Simulation summary

Compound	Symmetry	Case	Functional	Remark	Result
alpha-gallium mononitride	-	Mo(Ga), in its lowest form at each charge	DFT-HSE06	not checked against measurements	(+3/+2) charge transition level above the VBM at -1.5% hydrostatic volume change 0.787 eV; (+3/+2) charge transition level above the VBM at +1.5% hydrostatic volume change 0.876 eV; Fermi level above EV at which the stable charge state changes between +3 and +2, with -2% biaxial strain in the (001) plane 0.681 eV; Fermi level above EV at which the stable charge state changes between +3 and +2, with +2% biaxial strain in the (001) plane 0.847 eV; thermodynamic transition level (+3/+2) relative to the valence band maximum, uniaxial stress along [100] giving -1% strain, energetically preferred orientation 0.759 eV; thermodynamic transition level (+3/+2) relative to the valence band maximum, uniaxial stress along [100] giving +1% strain, energetically preferred orientation 0.814 eV
α-Al2O3	R-3c	Bi on Al's site, in its lowest form at each charge	DFT-HSE06	the supercell may bias an open shell's anisotropy; not checked against measurements	(+1/0) charge transition level above the VBM at -1.5% hydrostatic volume change 2.843 eV; (+1/0) charge transition level above the VBM at +1.5% hydrostatic volume change 2.742 eV; Fermi level above EV at which the stable charge state changes between +1 and 0, with -2% biaxial strain in the (001) plane 2.946 eV; Fermi level above EV at which the stable charge state changes between +1 and 0, with +2% biaxial strain in the (001) plane 2.438 eV; ε(+1/0) − E_VBM under [100] uniaxial stress at -1% strain 2.816 eV; ε(+1/0) − E_VBM under [100] uniaxial stress at +1% strain 2.727 eV